DFT results

At the r²SCAN+rVV10 level, Sb₂TeSe₂ (P3̄m1) shows a ΔHf of -0.19 eV atom⁻¹.